Simulation summary

DFT-r2SCAN run on Li6Zn3N4 (space group P3m1) finished: magnetic moment per atom = 0.0 Bohr magnetons per atom
DFT-r2SCAN run on Ni4As3P2 (space group #187), (0001) face (remark: on (0001), next to P) finished: E_ads(dissociated H2S, adjacent fragments, r2SCAN) = -1.28 eV